Calculated properties

We ran r2SCAN molecular dynamics on the recoil ejection of HfF from the surface of monoclinic HfO2(-111), starting from the bare surface, with 2 F put in place of O at 3.1 per nm² (kick along the outward normal to the group HfF as a whole with ligands that it shared with its neighbours, which has 4 Hf-O, 2 Hf-F and 1 F-Hf bonds to the surface and whose Hf lies 1.78 Å below the highest atom, 1.31 nm² cell at 0 K) (remark: not checked against measurements) and found that its estimated final outward KE of escaped HfF2O following a recoil of 17.88 eV is 1.73 eV, its estimated final outward KE of escaped HfF2O following a recoil of 20.44 eV is 3.85 eV and its estimated final outward KE of escaped HfF2O following a recoil of 31 eV is 11.19 eV.